Computed values

clean W(110) surface, reaction Mo(cht)(CO)3 → Mo(cht)(CO)2* + CO* (Mo(cht)(CO)3 = tricarbonyl(cycloheptatriene)molybdenum) at a full inhibitor layer of 3-hexyne (bound by hexyne → C6H9* + ½ H2; 3.4 per nm²), 1.48 nm² supercell, gas pressure 10 Pa by transition-state theory on optB88-vdW//r2SCAN+rVV10 (remark: not checked against measurements; a product has no bond to the surface, and might desorb; an unconfirmed saddle; with estimated vibrations) => log10 of the reverse rate constant in s⁻¹ (250 °C) 11.6
amorphous Si3N4, surface groups: 4.3 NH2/nm² + 4.3 NH/nm², reaction N-H* + Hf(OtBu)4 → N-Hf(OtBu)3* + tBuOH (Hf(OtBu)4 = tetrakis(tert-butoxo)hafnium) at a full inhibitor layer of acetic acid (bound by AcOH + NH2* → C2H3O2* + NH3; 4.3 per nm²), supercell area of 1.16 nm² by HSE06-D3(BJ)//r2SCAN+rVV10 (remark: not checked against measurements; its edge-sharing tetrahedra may be unusually reactive; one patch of a glass that a learned potential made; the slab has a lower form) => reaction energy (from the separated reactants to the separated products) 1.23 eV
In2Pd8Se (P4/mmm, no. 123), DFT-r2SCAN optimised crystal structure by r2SCAN + spin-orbit coupling + Boltzmann transport with a constant relaxation time (remark: the same calculation in r2SCAN missed its lab check on Hall coefficients for a constant mean free path) => ordinary weak-field Hall coefficient at 295 K (negative if electron-like) (field along a) 1.29 ×10⁻¹⁰ m³/C, ordinary weak-field Hall coefficient at 295 K (negative if electron-like) (field along c) 3.06 ×10⁻¹⁰ m³/C, ordinary weak-field Hall coefficient at 295 K (negative if electron-like) (averaged over directions) 1.88 ×10⁻¹⁰ m³/C
clean Ru(0001) surface, reaction [C4H4S]* + Ru(tmm)(CO)3 → [C4H4S]Ru(tmm)(CO)2* + CO (Ru(tmm)(CO)3 = tricarbonyl(trimethylenemethane)ruthenium) at a full inhibitor layer of thiophene (bound by thiophene → C4H4S*; 2.5 per nm²), less one molecule per cell,, 1.57 nm² supercell, gas pressure 10 Pa by transition-state theory on optB88-vdW//r2SCAN+rVV10 (remark: not checked against measurements; from a constrained structure, not a true saddle; other bonds change too; the top may be a constrained point on the way into the layer; with estimated vibrations) => log10 of the net rate per site in s⁻¹, ignoring competing reactions (150 °C) 1.7, log10 of the net rate per site in s⁻¹, ignoring competing reactions (250 °C) 1.0, log10 of the net rate per site in s⁻¹, ignoring competing reactions (350 °C) 0.6
an O vacancy near the interface of amorphous HfO2 on amorphous SiO2, 1.2 Å into the amorphous HfO2 from interface 1, total charge 0, reaction: the O vacancy + H2 → 2 H on its cations by RPBE (remark: one path at one site in one model; the H2 is bound to the site; not checked against measurements) => forward barrier 0.13 eV, reverse barrier 1.77 eV, reaction energy (final less initial state) -1.64 eV
wurtzite gallium nitride, Co_i defect, charge +2, spin 3/2, about C3v symmetry, nucleus: Ga with 4 N at 1.84 to 2.09 Å and 1 Co at 2.33 Å, 2.33 Å from the atom with the most spin, mean of 3 alike by DD-PBE0 on HSE06 geometries (remark: the isotropic part lacks core polarization) => isotropic ⁶⁹Ga hyperfine coupling a -15.8 MHz, axial ⁶⁹Ga hyperfine coupling b (A∥ = a + 2b) 0.59 MHz
gas-phase reaction Al(hfac)(CH3)2 → Al(hfac)(CH2) + CH4, hfac: hexafluoroacetylacetonate by r2SCAN-D4//PBE0-D3(BJ) (remark: not checked against measurements; a ground state's spin is unsure) => reaction enthalpy at 298 K 218.9 kJ/mol
isolated neutral C–Bi atom pair, most stable electronic state found within the spin-unrestricted approach by scalar-relativistic r2SCAN (remark: spin-contaminated, so the true ground state's may differ) => net number of unpaired spins (2 Å apart) 1
amorphous In-Ga-Zn-O (In:Ga:Zn = 1:1:4), O atom (bonded to 1 In, 1 Ga and 1 Zn; 3.83 Å from the defect) at interstitial H (charge -1; as a hydroxyl; nearest metals Zn at 2.5 Å, Zn at 2.6 Å, In at 2.7 Å, In at 2.8 Å and Zn at 2.9 Å) by r2SCAN (remark: not checked against measurements; a learned potential made the glass; it may ionize in a larger cell; metals trap two of the electrons, and in HSE06 such forms are almost never as stable as charge +1; without the cell's charged background, about 0.2 eV higher per unit of positive charge; with the core hole its sign may differ) => initial-state O 1s binding-energy shift (relative to its element's mean in the defect-free film) -0.35 eV, initial-state O 1s binding-energy shift (relative to the same atom without the defect) 0.08 eV
amorphous Al2O3 with 7.2 F per nm², C atom (bonded to 3 H and In; one of 2 alike) of intact adsorbed InMe3, coverage 0.90 per nm² by r2SCAN ΔSCF on r2SCAN+rVV10 geometries (remark: its lab check passed, but had no case like this; one small patch, and a learned potential made the glass; the surface is metastable, as it has a lower form; at best metastable, as a reacted form is lower; a bond of the surface opens) => core-level C 1s binding energy (from the vacuum level of the adsorbate-free surface, calibrated to one measured line) 290.66 eV
the gas-phase dissociation MgF(OH)⁺ → MgF + OH⁺ by ωB97M-V//ωB97X-D3(BJ) (remark: not checked against measurements) => dissociation energy at 0 K 6.81 eV
Se vacancy (V_Se) in an unsupported InSe monolayer by HSE06 (remark: a charge is only barely stable) => most stable charge with Fermi level in mid gap 0.00 e, highest stable charge 2 e, lowest stable charge -1 e
cleavage of the Zn(OCH2CF3)–Cl bond in gas-phase ZnCl(OCH2CF3) by ωB97M-V//ωB97X-D3(BJ) (remark: not checked against measurements) => bond dissociation energy at 0 K 4.47 eV
non-crystalline Ga2O3, Ga atom (bonded to 4 O; 3.57 Å from the defect) at an O vacancy (charge 0; the missing O was bonded to 3 Ga; nearest metals Ga at 1.1 Å, Ga at 1.7 Å, Ga at 2.6 Å, Ga at 3.1 Å and Ga at 3.5 Å) by r2SCAN (remark: such values missed their lab check; a learned potential made the glass) => quadrupole coupling C_Q of ⁷¹Ga 17.3 MHz, field-gradient asymmetry η 0.54
m-Hf0.5Zr0.5O2 (-101) slab in vacuum (P21/c, 10 cation layers), Hf and Zr ordered on alternating planes, unpassivated by r2SCAN+rVV10 (remark: not checked against measurements) => mean cation Bader charge in cation layer 1 (counted from the surface, mean of both faces) 2.58 e, mean cation Bader charge in cation layer 2 (counted from the surface, mean of both faces) 2.66 e, mean cation Bader charge in cation layer 3 (counted from the surface, mean of both faces) 2.66 e, mean cation Bader charge in cation layer 4 (counted from the surface, mean of both faces) 2.66 e, mean cation Bader charge in cation layer 5 (counted from the surface, mean of both faces) 2.66 e
an isolated pair of neutral Co and Zn atoms, lowest electronic state found, the interaction energy over the bare nuclei's repulsion by scalar-relativistic r2SCAN (remark: not checked against measurements) => screening function (0.6 Å apart) 0.0342, screening function (0.7 Å apart) 0.0234, screening function (0.8 Å apart) 0.0163
clean Cu(111) surface, surface Cu atom (bonded to 9 Cu, and to Cl of the adsorbate; level with the adsorbate-free surface's top heavy atom; one of 3 alike) beside reacted ZnCl2 (split into ClZn (on Cu) and Cl (on Cu)), surface coverage 1.14 nm⁻² by RPBE ΔSCF on r2SCAN+rVV10 geometries (remark: its lab check passed, but had no case like this; other products may be lower) => core-level Cu 2p3/2 binding energy (from the Fermi level, calibrated to one measured line) 932.56 eV, core-level Cu 2p3/2 binding-energy shift (relative to the substrate's own line) -0.25 eV
the aqueous cleavage of the Si-H bond of SiH2(GeH3)-H (a cluster model of SiGe) by F⁻, 3 further explicit waters, etchant at 1 mol/L, associative path by r2SCAN-D4/SMD//B3LYP-D4 (remark: this method missed its lab check) => Gibbs energy barrier at 25 °C (largest rise from the reactants or any minimum reached first) 98.6 kJ/mol, log10 of the Eyring rate per bond in s⁻¹ (25 °C, 1 mol/L of etchant) -4.5
the gas-phase reaction TaCl4(OEt) → TaCl3(OEt) + Cl by a collision-limit estimate on ωB97M-V//PBE0-D3(BJ) (remark: not checked against measurements) => log10 of an upper bound on the high-pressure rate constant in s⁻¹ (200 °C) -23.9, log10 of an upper bound on the high-pressure rate constant in s⁻¹ (300 °C) -16.8, log10 of an upper bound on the high-pressure rate constant in s⁻¹ (400 °C) -11.8
BH2N(C(CH3)(NCH3))(CH3) on Co(0001) by detailed balance with unit sticking on optB88-vdW//rev-vdW-DF2 (remark: the same calculation in rev-vdW-DF2 missed its lab check on binding energies) => log10 of the desorption rate constant in s⁻¹ (200 °C) -4.6, log10 of the desorption rate constant in s⁻¹ (300 °C) -0.3, log10 of the desorption rate constant in s⁻¹ (400 °C) 2.6
NH2 adsorbed on Rh(111) with an Cl precoverage of 4.0 nm⁻², A = 1.01 nm² by rev-vdW-DF2 => net Bader charge on the adsorbate -0.21 e, work function change on adsorption -0.27 eV, highest harmonic wavenumber of the adsorbate 3419 cm-1
amorphous HfO2 with 6.7 OH per nm², N atom (bonded to 2 C and Hf, and to Hf of the surface) of intact adsorbed HfCp(NMe2)3, coverage 0.84 per nm² by r2SCAN ΔSCF on r2SCAN+rVV10 geometries (remark: not checked against measurements; one small patch, and a learned potential made the glass; at best metastable, as a reacted form is lower; a bond of the surface opens) => core-level N 1s binding-energy shift (relative to N bonded to 2 C and Hf in gaseous HfCp(NMe2)3) -0.24 eV, initial-state part of the N 1s shift (relative to N bonded to 2 C and Hf in gaseous HfCp(NMe2)3) 0.63 eV, final-state (screening) part of the N 1s shift (relative to N bonded to 2 C and Hf in gaseous HfCp(NMe2)3) -0.87 eV
amorphous ternary oxide containing indium and zinc in a mole ratio of 1 to 1, O atom (bonded to 2 In and 1 Zn; 3.35 Å from the defect) at interstitial H (charge -1; as H on metal; nearest metals Zn at 1.7 Å, In at 1.8 Å, In at 3.1 Å, Zn at 3.1 Å and In at 3.3 Å) by HSE06 on r2SCAN geometries (remark: such values missed their lab check; a learned potential made the glass; usually not the lowest form at this charge; includes a lasting rearrangement of the glass) => quadrupole coupling C_Q of ¹⁷O 5.13 MHz
amorphous InGaZnO4 of low density (5.53 g/cm³), O vacancy holding one H (charge +1) by r2SCAN (remark: not checked against measurements; a learned potential made the glass; without the cell's charged background, about 0.2 eV higher per unit of positive charge; with the core hole its sign may differ; some sites aren't minima in HSE06; some sites include a lasting rearrangement of the glass) => initial-state O 1s binding-energy shift (averaged over the O within 4 Å of the defect, relative to the same atoms without it, mean over 24 sites) 0.10 eV, initial-state O 1s binding-energy shift (averaged over the O within 4 Å of the defect, relative to the same atoms without it, lowest of 24 sites) -0.17 eV, initial-state O 1s binding-energy shift (averaged over the O within 4 Å of the defect, relative to the same atoms without it, highest of 24 sites) 0.27 eV
isolated neutral Pd–In atom pair, lowest electronic state found, relative to the separated-atom limit by scalar-relativistic ωB97M-V (remark: not checked against measurements) => interaction energy (1.4 Å apart) 45.07 eV, interaction energy (1.5 Å apart) 28.29 eV, interaction energy (1.6 Å apart) 17.35 eV, interaction energy (1.8 Å apart) 5.593 eV, interaction energy (2 Å apart) 0.707 eV, interaction energy (2.2 Å apart) -1.170 eV
Mg(EtCp)2 adsorbed on α-cristobalite SiO2(101) with 4.9 single silanols per nm², non-dissociative adsorption, θ = 0.61 nm⁻² by RPBE-D3//r2SCAN+rVV10 (remark: the same calculation in r2SCAN+rVV10 missed its lab check) => adsorption energy (negative if bound) -0.78 eV
Si2Cl6 adsorbed on bare bixbyite-structured Y2O3(111), coverage 0.52 per nm², reacted: split into Si2Cl4 (on O) and 2 × Cl (on Y), 2 Si-Cl bonds opened by RPBE-D3//r2SCAN+rVV10 (remark: not checked against measurements; other products may be lower) => reactive adsorption energy from the gas (negative if exothermic) -6.30 eV
amorphous In-Ga-Zn-O (In:Ga:Zn = 4:2:3), Zn atom (bonded to 4 O; 3.95 Å from the defect) at interstitial H (charge -1; as H on metal; nearest metals In at 1.9 Å, In at 1.9 Å, Zn at 3.5 Å, Zn at 3.5 Å and In at 3.6 Å) by LAK on r2SCAN geometries (remark: such values missed their lab check; a learned potential made the glass; usually not the lowest form at this charge; includes a lasting rearrangement of the glass) => quadrupole coupling C_Q of ⁶⁷Zn -24.5 MHz
clean Mo(110) surface, inhibitor layer of bis(dimethylamino)dimethylsilane (bound by SiMe2(NMe2)2 → SiC6H17N2* + ½ H2), supercell area of 1.54 nm² by rev-vdW-DF2//r2SCAN+rVV10 (remark: r2SCAN+rVV10 missed its lab check on layers' densities and losses; the full layer is bonded otherwise than a lone molecule) => saturation coverage (until sites run out or further molecules gain over 1.5 eV less than the first) 2.0 molecules per nm²
wurtzite-structure (B4) CoO(0001) with 5.7 bridging OH per nm², standing in for the native oxide of cobalt, H2O adsorbed on a full inhibitor layer of acetylacetone (enol) (bound by Hacac + OH* → C5H7O2* + H2O; 2.8 per nm²), supercell area of 1.40 nm² by r2SCAN+rVV10 (remark: includes a rearrangement of the surface) => change in the cell's dipole moment on adsorption (positive if its positive end points outward) -0.15 e Å, zero-point correction to the adsorption energy 0.11 eV, harmonic entropy of adsorption (250 °C, 1 bar) -166 J/(mol K)
wurtzite aluminum nitride (P63mc, no. 186), N_Al defect, charge -3, spin 1/2, about C1 symmetry, nucleus: N with 4 Al at 1.80 to 2.10 Å, 2.83 Å from the atom with the most spin by PBEsol on HSE06 geometries => isotropic ¹⁴N hyperfine coupling a 4.28 MHz, axial ¹⁴N hyperfine coupling b (A∥ = a + 2b) 1.31 MHz, quadrupole coupling eQVzz/h of ¹⁴N -0.48 MHz, net spin on the atom (in its Voronoi cell) 0.025 electrons
otherwise H-terminated Si(001)-(2×1) with nonrebonded SB steps, reaction SiH2CH3* + H* → SiH2* + CH4(g) (elimination from an adsorbed fragment; the group's CH3 leaves with the other site's H) at two neighbouring atoms of a step's edge (Si-SiH2CH3 and Si-H), surface supercell of 4.73 nm² by r2SCAN+rVV10 (remark: not checked against measurements; the path's product lies well above the lowest) => reaction energy (to the separated products) 2.18 eV, reaction energy (to the adsorbed products, before desorption) 2.08 eV, desorption energy of the gaseous product 0.10 eV